{"compound": "SiO2 on pseudomorphic Si0.5Ge0.5(001) with the in-plane lattice constant of Si", "system": "Si dangling bond (backed by two Si and one Ge, a model of the Pb1 centre) with added H near the interface, 1.0 Å from interface 1 on the Si0.5Ge0.5 side", "method": "r²SCAN", "remark": "one site in one model; a lower structure may be missing; the same calculation in HSE06 missed its lab check", "E_pass (vs. H2 molecules, EF at Si0.5Ge0.5 midgap, exothermic if negative) [eV]": -0.99}
{"compound": "MgAl2O4 spinel", "system": "Sc-for-Al substitution (ScAl)", "method": "HSE06", "remark": "this charge state isn't settled", "nearest-neighbor Sc-O distance (charge state 0) [Å]": 2.05, "off-center displacement of Sc (charge state 0) [Å]": 0.00}
{"compound": "cubic Y2O3", "system": "Ca-for-Y substitution (CaY), charge 0, spin 1/2, on the Y site with 6 O at a mean 2.28 Å, about C1 symmetry, nucleus: O with 3 Y at 2.30 to 2.53 Å and 1 Ca at 2.52 Å, with the most spin", "method": "DD-PBE0 on HSE06 geometries", "remark": "a lower, rearranged state exists", "isotropic ¹⁷O hyperfine constant A_iso [MHz]": -36.8, "A_dip(¹⁷O) (A∥ = A_iso + 2A_dip) [MHz]": -118, "eQV_zz/h at the ¹⁷O nucleus [MHz]": -15.3, "spin density integrated over the atom's Voronoi cell [electrons]": 0.815}
{"compound": "[Hf(C3H2O4)2(OH)(H2O)2]⁻(aq)", "system": "pentagonal bipyramidal, singlet, ligand bound by 4 carboxyl O; ligand, in any protonation state: malonate", "method": "ωB97M-V/SMD//B3LYP-D4 with no outer waters", "IAO partial charge of Hf [e]": 1.70, "mean intrinsic atomic orbital charge per malonate ligand [e]": -1.32, "IAO group charge averaged over the water ligands [e]": 0.20, "OH ligand charge (IAO) [e]": -0.44, "IAO charge on the most positive H [e]": 0.438}